Computed values

Calculations on Ag<sub>3</sub>(AsO<sub>4</sub>)<sub>2</sub> in P2<sub>1</sub>/c with r2SCAN yield an electron effective mass of 3.20 electron masses.
Calculations on AlCr<sub>5</sub>S<sub>8</sub> in F-43m with r2SCAN yield an elastic constant (C11) of 142 GPa, an elastic constant (C12) of 72.0 GPa and an elastic constant (C44) of 47.7 GPa.
With r2SCAN, we obtain for YCu5 in F-43m an absorption of a small sphere in water (400 to 700 nm) of 19 μm²/μm³ and an absorption of a small sphere in water (700 to 1350 nm) of 7.0 μm²/μm³.
Calculations on Bi2MnTiO6 in R3 with r²SCAN+U yield an electron effective mass of 1.40 electron masses.
With r²SCAN+U, we obtain for MnPaTiO<sub>6</sub> in C2/c a volume of 12 Å³ per atom.
Calculations on VNi<sub>2</sub>P<sub>2</sub> in P-3m1 with r2SCAN yield a quadrupole coupling size (Ni) of 7.62 MHz, a highest NQR line (Ni) of 3.85 MHz, a field gradient Vzz (P) of 1.81 ×10²¹ V/m² and a field gradient's asymmetry (P) of 0.02.
Calculations on LaZn<sub>2</sub>AlGe in P4/nmm with r2SCAN yield a wavelength (dip in reflectance) of 460 nm and a reflectance (dip in reflectance) of 54 %.
With r2SCAN, we obtain for La<sub>2</sub>W<sub>2</sub>O<sub>7</sub>(TeO<sub>3</sub>)<sub>2</sub> in P-1 a mean Bader charge (La) of 2.30 e, a mean Bader charge (W) of 3.06 e, a mean Bader charge (Te) of 2.39 e and a mean Bader charge (O) of -1.19 e.
Calculations on KNa<sub>2</sub>BiI<sub>6</sub> in C2 with r²SCAN+rVV10 yield a nearest neighbours (Bi–I) of 3.09 Å, a nearest neighbours (Na–I) of 3.12 Å and a nearest neighbours (K–I) of 3.41 Å.
Calculations on monoclinic Cu2Li2S4U in C2/m with r2SCAN yield a band centre from the valence band top (filled shells, S 3p) of -3.96 eV.
With r2SCAN, we obtain for U2MnC3 in Immm a magnetic moment of 0.0 μB per atom.
Calculations on ErZnSn2 in P4/nmm with r2SCAN yield an absorption of a small sphere in water (400 to 700 nm) of 11 μm²/μm³ and an absorption of a small sphere in water (700 to 1350 nm) of 6.1 μm²/μm³.
With r²SCAN+rVV10 shifted to the HSE06 gap, we obtain for Na<sub>2</sub>Ba<sub>3</sub>PaS<sub>6</sub> in C2/m a refractive index at long wavelengths of 2.10, an electronic permittivity of 4.42, a refractive index at 589 nm of 2.20, a birefringence at long wavelengths of 0.037, a birefringence at 589 nm of 0.053 and an onset of direct absorption at 1 per μm of 2.26 eV.
Calculations on BaPtIn in P2<sub>1</sub>3 with r2SCAN yield a unscreened plasma energy of free electrons of 3.03 eV, a lowest plasmon of 9.41 eV, a sunlight absorbed by an opaque piece of 52 %, a daylight through a 10 nm film of 33 % and a mean interband ε2 from 800 to 2500 nm of 18.
With r2SCAN, we obtain for TbNi2P2 in I4/mmm an electrons per atom (filled shells, Tb 5d) of 2.4, a band centre from the Fermi level (filled shells, Tb 5d) of -3.82 eV, an electrons per atom (filled shells, Ni 3d) of 8.9, a band centre from the Fermi level (filled shells, Ni 3d) of -2.52 eV, an electrons per atom (filled shells, P 3p) of 3.7 and a band centre from the Fermi level (filled shells, P 3p) of -5.32 eV.
Calculations on Rh<sub>6</sub>CuAl<sub>5</sub> in Cmmm with r2SCAN yield a formation energy of -1.0 eV per atom.